Computed values

With rSCAN, we obtain for Ge2Si4Ta2Ti (C222, orthorhombic) (remark: doubtful: it includes the strain energy of another functional's geometry) a formation energy of -0.4 eV atom⁻¹. Calculations on Ba2LiOsO6 (Fm-3m) with r²SCAN yield a maximum atom-resolved spin moment of 0.716 μ_B. Calculations on GeSb2Se4 (R3m) with r2SCAN+rVV10 yield a formation energy of -0.2 eV atom⁻¹. With PET-OMAD-S (machine-learned potential), we obtain for HfNbAlC (P-3m1) a shear modulus (VRH average) of 95.36 GPa, a Hill-averaged Young's modulus of 233.9 GPa, a single-crystal elastic constant C11 of 258.6 GPa, a single-crystal elastic constant C12 of 75.66 GPa, a single-crystal elastic constant C13 of 90.57 GPa and a single-crystal elastic constant C33 of 251.8 GPa.